Simulation summary

amorphous Al<sub>2</sub>O<sub>3</sub> film surface with an areal OH density of 7.2/nm², reaction O-H* + AlMe2(OiPr) → O-AlMe2* + iPrOH (AlMe2(OiPr) = isopropoxodimethylaluminium) at a full inhibitor layer of acetylacetone (enol) (bound by Hacac + OH* → C5H7O2* + H2O; 3.6 per nm²), 1.11 nm² cell, gas at 10 Pa by transition-state theory on HSE06-D3(BJ)//r²SCAN+rVV10 (remark: not checked against measurements; one patch of a glass that a learned potential made; the slab has a lower form; with estimated vibrations) -> log k (base 10, k in s⁻¹) for the surface reaction from the adsorbed state at 250 °C -8.2
amorphous HfO<sub>2</sub> film surface with an areal OH density of 6.7/nm², reaction O-H* + HfCp(NMe2)3 → O-Hf(C5H5)(NMe2)2* + HNMe2 (HfCp(NMe2)3 = (cyclopentadienyl)tris(dimethylamido)hafnium) at a full inhibitor layer of pyrrole (bound by pyrrole + OH* → C4H4N* + H2O; 3.3 per nm²), less one molecule per cell,, 1.19 nm² cell, gas at 10 Pa by transition-state theory on optB88-vdW//r²SCAN+rVV10 (remark: not checked against measurements; an unconfirmed saddle; one patch of a glass that a learned potential made; with estimated vibrations) -> log k (base 10, k in s⁻¹) for the surface reaction from the adsorbed state at 250 °C -4.3
Si(100)-(2×1) with one Si–OH and one Si–H per dimer and all Si–OH sites along the same edge of the row, reaction Si-H* + Ru(EtCp)2 → Si-Ru(EtCp)* + EtCpH (Ru(EtCp)2 = bis(ethylcyclopentadienyl)ruthenium) at a full inhibitor layer of (dimethylamino)trimethylsilane (bound by SiMe3(NMe2) + H* → SiC3H9* + C2H7N; 3.4 per nm²), 1.18 nm² cell, gas at 10 Pa by transition-state theory on optB88-vdW//r²SCAN+rVV10 (remark: not checked against measurements; crowded by its periodic images; from a constrained structure, not a true saddle; with estimated vibrations) -> log k (base 10, k in s⁻¹) for the surface reaction from the adsorbed state at 250 °C -64.0
clean Ru(0001), reaction [C2H3O2]* + Hf(MeCp)2Me(OMe) → Me* + [C2H3O2]Hf(MeCp)2(OMe)* (Hf(MeCp)2Me(OMe) = methoxo(methyl)bis(methylcyclopentadienyl)hafnium) at a full inhibitor layer of acetic acid (bound by AcOH → C2H3O2* + ½ H2; 7.6 per nm²), 1.57 nm² cell, gas at 10 Pa by transition-state theory on rev-vdW-DF2//r²SCAN+rVV10 (remark: not checked against measurements; from a constrained structure, not a true saddle; with estimated vibrations) -> log k (base 10, k in s⁻¹) for the surface reaction from the adsorbed state at 250 °C -32.7
clean W(110), reaction HfCp(NMe2)3 → Hf(C5H5)(NMe2)2* + NMe2* (HfCp(NMe2)3 = (cyclopentadienyl)tris(dimethylamido)hafnium) at a full inhibitor layer of methanesulfonic acid (bound by MeSO3H → CH3SO3* + ½ H2; 6.1 per nm²), 1.48 nm² cell, gas at 10 Pa by transition-state theory on optB88-vdW//r²SCAN+rVV10 (remark: not checked against measurements; a surface atom is drawn up, over an unknown barrier; from a constrained structure, not a true saddle; its electronic state is in doubt; with estimated vibrations) -> log k (base 10, k in s⁻¹) for the surface reaction from the adsorbed state at 250 °C -66.8
amorphous SiO<sub>2</sub> film surface with an areal OH density of 4.1/nm², reaction [CH3O3S]* + Mo(CO)6 → [CH3O3S]Mo(CO)5* + CO at a full inhibitor layer of methanesulfonic acid (bound by MeSO3H + OH* → CH3SO3* + H2O; 3.4 per nm²), less one molecule per cell,, 1.45 nm² cell, gas at 10 Pa by transition-state theory on optB88-vdW//r²SCAN+rVV10 (remark: not checked against measurements; one patch of a glass that a learned potential made; the slab has a lower form; with estimated vibrations) -> log k (base 10, k in s⁻¹) for the surface reaction from the adsorbed state at 250 °C -2.5
amorphous Si3N4 with 4.3 NH2 and 4.3 NH per nm², reaction HexSH → C6H13S* + H* (by S-H scission, opening one of the surface's Si-N bonds; HexSH = hexanethiol), 1.16 nm² cell, gas at 10 Pa by transition-state theory on optB88-vdW//r²SCAN+rVV10 (remark: r2SCAN+rVV10 missed its lab check on sticking probabilities; its edge-sharing tetrahedra may be unusually reactive; one patch of a glass that a learned potential made; the slab has a lower form; with estimated vibrations) -> log k (base 10, k in s⁻¹) for the surface reaction from the adsorbed state at 250 °C 3.5
Cu<sub>2</sub>O(100) with 5.6 bridging OH/nm² (model of native copper oxide), reaction RuCp2 → Ru(C5H5)* + C5H5* (RuCp2 = bis(cyclopentadienyl)ruthenium), 1.43 nm² cell, gas at 10 Pa by transition-state theory on optB88-vdW//r²SCAN+rVV10 (remark: r2SCAN+rVV10 missed its lab check on sticking probabilities; with estimated vibrations) -> log k (base 10, k in s⁻¹) for the surface reaction from the adsorbed state at 250 °C -11.6
bare TiN(100), reaction Mo(NMe2)4 → C8H23MoN4* + H* (by C-H scission, on the surface's metal atoms; Mo(NMe2)4 = tetrakis(dimethylamido)molybdenum) at a full inhibitor layer of butanethiol (bound by BuSH → C4H9S* + ½ H2; 5.6 per nm²), less one molecule per cell,, 1.78 nm² cell, gas at 10 Pa by transition-state theory on optB88-vdW//r²SCAN+rVV10 (remark: not checked against measurements; from a constrained structure, not a true saddle; its electronic state is in doubt; the inhibitors move aside, over an unknown barrier; the reference layer relaxed to a lower form; with estimated vibrations) -> log k (base 10, k in s⁻¹) for the surface reaction from the adsorbed state at 250 °C -30.3
hydroxylated monoclinic ZrO<sub>2</sub> (-111) surface with a bridging OH density of 4.5 nm⁻², reaction MoCl5 → MoCl4* + Cl* at a full inhibitor layer of aniline (bound by aniline + OH* → C6H6N* + H2O; 2.3 per nm²), 1.33 nm² cell, gas at 10 Pa by transition-state theory on optB88-vdW//r²SCAN+rVV10 (remark: not checked against measurements; an unconfirmed saddle; other bonds change too; with estimated vibrations) -> log k (base 10, k in s⁻¹) for the surface reaction from the adsorbed state at 400 °C 12.2
amorphous TiO2 with 4.1 OH per nm², reaction [C2H3O2]* + Ru(tmm)(CO)3 → [C2H3O2]Ru(tmm)(CO)2* + CO (Ru(tmm)(CO)3 = tricarbonyl(trimethylenemethane)ruthenium) at a full inhibitor layer of acetic acid (bound by AcOH + OH* → C2H3O2* + H2O; 4.1 per nm²), 1.46 nm² cell, gas at 10 Pa by transition-state theory on optB88-vdW//r²SCAN+rVV10 (remark: not checked against measurements; an unconfirmed saddle; one patch of a glass that a learned potential made; with estimated vibrations) -> log k (base 10, k in s⁻¹) for the surface reaction from the adsorbed state at 250 °C -5.0
clean Mo(110), reaction [C5H7O2]* + Mo(MeCp)(CO)2(NO) → [C5H7O2]Mo(MeCp)(CO)(NO)* + CO (Mo(MeCp)(CO)2(NO) = dicarbonyl(methylcyclopentadienyl)(nitrosyl)molybdenum) at a full inhibitor layer of acetylacetone (enol) (bound by Hacac → C5H7O2* + ½ H2; 3.3 per nm²), 1.54 nm² cell, gas at 10 Pa by transition-state theory on rev-vdW-DF2//r²SCAN+rVV10 (remark: not checked against measurements; an unconfirmed saddle; with estimated vibrations) -> log k (base 10, k in s⁻¹) for the surface reaction from the adsorbed state at 250 °C -14.7
bare Cu(111), reaction HfCp(NMe2)3 → Hf(C5H5)(NMe2)2* + NMe2* (HfCp(NMe2)3 = (cyclopentadienyl)tris(dimethylamido)hafnium) at a full inhibitor layer of acetylacetone (enol) (bound by Hacac → C5H7O2* + ½ H2; 2.7 per nm²), 1.48 nm² cell, gas at 10 Pa by transition-state theory on rev-vdW-DF2//r²SCAN+rVV10 (remark: not checked against measurements; a structure isn't fully relaxed; from a constrained structure, not a true saddle; the inhibitors move aside, over an unknown barrier; with estimated vibrations) -> log k (base 10, k in s⁻¹) for the surface reaction from the adsorbed state at 250 °C -12.6